ordered HgS$_{0.25}$Se$_{0.75}$ (space group Pm) by DFT (PBE) => E$_{form}$ -0.18 eV/atom
LiCoAs (space group P4/nmm) by SevenNet-l3i5 (machine-learned potential) => E$_{form}$ -0.53 eV/atom
ordered PbZr$_{0.5}$Ti$_{0.5}$O$_3$ (space group Pmm2) by DFT (PBEsol) => E$_{form}$ -2.44 eV/atom
BaTiS$_3$ (space group Amm2) by SCAN => E$_{form}$ -1.90 eV/atom
W$_2$CrO$_9$ (space group Cmmm) by MS2 (remark: doubtful: it includes the strain energy of another functional's geometry) => E$_{form}$ -1.79 eV/atom
ordered SrTi$_{0.5}$Zr$_{0.5}$O$_3$ (space group P4/mmm) by MACE-MPA-0 (machine-learned potential) => E$_{form}$ -3.30 eV/atom
Cu$_3$CoSb$_2$ (space group P4mm) by r2SCAN meta-GGA (remark: doubtful: it includes the strain energy of another functional's geometry) => E$_{form}$ 0.15 eV/atom
ordered K$_{0.5}$Li$_{0.5}$BiO$_3$ (space group R3) by r2SCAN meta-GGA (remark: doubtful: it includes the strain energy of another functional's geometry) => E$_{form}$ -1.24 eV/atom
ordered PtS$_{0.5}$Se$_{1.5}$ (space group P-3m1), P-3m1 chemical order, 25% hetero-pairs by PBE+D3(BJ) => E$_{form}$ -0.39 eV/atom
ScBiAl$_2$O$_6$ (space group R3) by DFT (PBE) (remark: doubtful: it includes the strain energy of another functional's geometry) => E$_{form}$ -2.56 eV/atom
Y$_3$Sc$_2$InN$_6$ (space group Cm) by DFT (PBE) (remark: doubtful: it includes the strain energy of another functional's geometry) => E$_{form}$ -1.39 eV/atom
PbCO$_4$ (space group P4/nbm) by r2SCAN meta-GGA (remark: doubtful: it includes the strain energy of another functional's geometry) => E$_{form}$ -0.84 eV/atom